First-principles data

Crystal  Symmetry  Functional  ΔEf [eV per atom]
CsPaO3  Pm-3m  r2SCAN+rVV10  -3.36
LiCsH2  P4/mmm, #123  r2SCAN  -0.19
Sn4Ca3Se7  R3, #146  r2SCAN+rVV10  -1.22
RhHfMg2  P4/nmm, #129  PBEsol  -0.40
WB3  P-3m1, #164  r2SCAN  -0.29
InCa2N  P6_3/mmc, #194  r2SCAN+rVV10  -0.80
CaSrSiSe2S2  Pnma, #62  r2SCAN  -1.68
SnGa5Ni4  P3m1, #156  r2SCAN  -0.36